HgP4Sn2Zn [I-42m, tetragonal], temperature: 600, bands: hse06, carriers: holes, doping: 19 by AMSET without the carriers' screening of phonons (r²SCAN's bands fitted to HSE06's, with spin-orbit coupling) -> Seebeck coefficient with 10¹⁹ holes per cm³ at 600 K by AMSET 400 μV/K, peak power factor with holes at 600 K by AMSET 45.7 μW/(cm K²), peak power factor with holes at 600 K by AMSET along the best axis 46.3 μW/(cm K²), ratio of the best axis's peak power factor with holes at 600 K by AMSET to the worst axis's at that doping 1.0, peak figure of merit with holes at 600 K for an assumed lattice 1.17
As4Cs3P3 [R3, rhombohedral] by r²SCAN+rVV10 -> energy of formation -0.42 eV per atom
Li2N4Zr3 [P-3m1, trigonal] by r²SCAN -> density 5.66 g/cm³, energy above competing phases 159 meV/atom, cohesive energy 5.81 eV/atom, states at Fermi level 0.18 per eV per atom
Ge3Mn2O8 [C2/m, monoclinic] by r²SCAN+U -> free path beyond which half of the heat is carried at 300 K by the Boltzmann equation in r2SCAN+U 50.3 nm, share of the heat-carrying phonons' scattering that is by four-phonon collisions at 300 K by the Boltzmann equation in r2SCAN+U 4.1 %
DyGaZn [P-6m2, hexagonal] by r²SCAN -> phonon-limited resistivity at 300 K along the best direction in r2SCAN 16.19 μΩ cm
Bi4In3LaNi7Zr6 [R3, rhombohedral], temperature: 300 by Boltzmann equation in PET-MAD, on a structure that the potential relaxed and DFT didn't -> share of the heat-carrying phonons' scattering that is by four-phonon collisions at 300 K by the Boltzmann equation in a learned potential 3.0 %, free path beyond which half of the heat is carried at 300 K by the Boltzmann equation in a learned potential 68.5 nm, lattice thermal conductivity along a at 300 K by the Boltzmann equation in a learned potential 4.37 W/(m K), lattice thermal conductivity along b at 300 K by the Boltzmann equation in a learned potential 4.37 W/(m K), lattice thermal conductivity along c at 300 K by the Boltzmann equation in a learned potential 4.59 W/(m K)
LuO6Pb2Ta(01-12) [R3, rhombohedral] by r²SCAN -> surface energy 0.85 J/m²
GaMo2Nb [P42/mmc, tetragonal] by r²SCAN -> energy of formation -0.22 eV per atom
Ag4Ba3Sr3Te14(01-11) [P-3, trigonal] by r²SCAN+rVV10 (remark: perhaps lowered by a distortion) -> surface energy 0.49 J/m²
AlO4Ti2 [Fd-3m, cubic] by GGA-PBEsol -> shear modulus 76 GPa, Young's modulus 205 GPa
CrFeO6W [P312, trigonal] by r²SCANh -> theoretical least direct gap 2.29 eV, density 7.12 g/cm³, energy above competing phases 48 meV/atom
BeH2(201) [P42/mnm, tetragonal] by r²SCAN -> surface energy 0.05 J/m²
Ga2PtTe7V2 [P3m1, trigonal] by HSE06 -> theoretical least direct gap 0.64 eV
MnO5SiTi [C2/c, monoclinic] by HSE06, on the structure from r²SCAN+U -> electronic permittivity 4.09
GeNa2Sn4Zn [Cc, monoclinic], temperature: 300 by Boltzmann equation in the hybrid HSE06 -> mean lattice thermal conductivity at 300 K by the Boltzmann equation in HSE06 0.89 W/(m K), lattice thermal conductivity in its worst direction at 300 K by the Boltzmann equation in HSE06 0.83 W/(m K), ratio of the best direction's lattice thermal conductivity to the worst's at 300 K by the Boltzmann equation in HSE06 1.12, mean width of the phonons, as a share of their frequency, in HSE06 at 300 K 3.3 %, share of the lattice thermal conductivity that is tunnelling between modes at 300 K by the Boltzmann equation in HSE06 18.47 %
CaCs4P(103) [P4/nmm, tetragonal] by r²SCAN (remark: perhaps lowered by a distortion) -> surface energy 0.14 J/m²